We ran r²SCAN on YPd₁₄Sn in P4/mmm and found that its reflectance (λ = 450 nm) is 56 %, its reflectance (λ = 550 nm) is 58 %, its reflectance (λ = 633 nm) is 63 % and its reflectance (λ = 650 nm) is 64 %.
When Ta₈Au in I4/mmm is calculated with r²SCAN, the reflectance (λ = 450 nm) is 50 %, the reflectance (λ = 550 nm) is 57 %, the reflectance (λ = 633 nm) is 61 % and the reflectance (λ = 650 nm) is 62 %.
When A-site-ordered perovskite YCu₃Mn₄O₁₂ in Im3̄ is calculated with r2SCAN+U, the reflectance (λ = 450 nm) is 28 %, the reflectance (λ = 550 nm) is 22 %, the reflectance (λ = 633 nm) is 24 % and the reflectance (λ = 650 nm) is 25 %.
When Fe2Ge3 in R-3c is calculated with r²SCAN, the reflectance (λ = 450 nm) is 54 %, the reflectance (λ = 550 nm) is 53 %, the reflectance (λ = 633 nm) is 53 % and the reflectance (λ = 650 nm) is 52 %.
We ran r²SCAN on MnPt₅As in P4/mmm and found that its reflectance (λ = 450 nm) is 60 %, its reflectance (λ = 550 nm) is 62 %, its reflectance (λ = 633 nm) is 63 % and its reflectance (λ = 650 nm) is 63 %.
We ran r²SCAN on Cu₄Se₃ in Fd3̄m and found that its reflectance (λ = 450 nm) is 26 %, its reflectance (λ = 550 nm) is 20 %, its reflectance (λ = 633 nm) is 6 % and its reflectance (λ = 650 nm) is 4 %.
We ran r²SCAN on LaAg4Ga2 in Cmmm and found that its reflectance (λ = 450 nm) is 55 %, its reflectance (λ = 550 nm) is 62 %, its reflectance (λ = 633 nm) is 62 % and its reflectance (λ = 650 nm) is 63 %.
We ran r²SCAN on Ti₈Zn in I4/mmm and found that its reflectance (λ = 450 nm) is 51 %, its reflectance (λ = 550 nm) is 55 %, its reflectance (λ = 633 nm) is 57 % and its reflectance (λ = 650 nm) is 58 %.